First-principles data

crystal & space group & theory & remark & result \\
\hline
tetragonal BaAlGaSn$_{2}$ & I-4m2 & DFT (PBEsol) & - & average volume per atom 27.1 Å³ per atom \\
tetragonal CoPdZn$_{2}$N & P4/mmm & r2SCAN meta-GGA & without LO-TO splitting & top zone-centre optical mode 786 cm-1 \\